{"formula": "BaMnO₂", "sg": "#122", "xc": "r2SCAN", "crystallographic density Dx [g/cm3]": 5.65, "energy relative to competing phases [meV per atom]": 118, "E_coh [eV/atom]": 5.05}
{"formula": "CaHf₂O₁₂SrTa₄", "sg": "#25", "xc": "r2SCANh", "crystallographic density Dx [g/cm3]": 9.32, "energy relative to competing phases [meV per atom]": 36}
{"formula": "AgCs", "sg": "#221", "xc": "r2SCAN", "formation energy from the elements [eV/atom]": 0.11}
{"formula": "FSbSr₂", "sg": "#63", "xc": "r2SCAN", "total magnetic moment per atom [μB per atom]": 0.00}
{"formula": "Bi₂O₆Pt", "sg": "#15", "xc": "r2SCAN+rVV10", "crystallographic density Dx [g/cm3]": 10.30, "energy relative to competing phases [meV per atom]": 78, "E_coh [eV/atom]": 4.13, "electronic density of states at the Fermi level N(EF) [per eV per atom]": 0.37}
{"formula": "SrHfO3", "sg": "Pnma", "observed": "shear modulus = 87.9 GPa (orthorhombic perovskite, ceramic, 298 K, 91% dense, ultrasonic pulse-echo), Young's modulus = 220 GPa (orthorhombic perovskite, ceramic, 298 K, 91% dense, ultrasonic pulse-echo)", "xc": "r2SCAN", "modulus of elasticity in shear [GPa]": 97, "modulus of elasticity [GPa]": 243}
{"formula": "Bi₂NiS₆Si", "sg": "#140", "xc": "r2SCAN+rVV10", "crystallographic density Dx [g/cm3]": 5.52, "energy relative to competing phases [meV per atom]": 272, "E_coh [eV/atom]": 3.62, "electronic density of states at the Fermi level N(EF) [per eV per atom]": 0.11}
{"formula": "BaCo₂MgN₂", "sg": "#132", "xc": "r2SCAN", "formation energy from the elements [eV/atom]": -0.32}
{"formula": "Cr₄CuGdS₈", "sg": "#216", "xc": "r2SCAN", "modulus of elasticity in shear [GPa]": 23, "modulus of elasticity [GPa]": 63}
{"formula": "BeO₅Zn₄", "sg": "#4", "xc": "r2SCAN", "energy relative to competing phases [meV per atom]": 25}
{"formula": "SbSe₂", "sg": "#164", "case": "ISPIN = 1", "xc": "r2SCAN+rVV10", "cell volume per atom [Å^3/atom]": 26.5}
{"formula": "Co₂Fe₁₃Rh₅", "sg": "#139", "xc": "r2SCAN", "formation energy from the elements [eV/atom]": -0.18}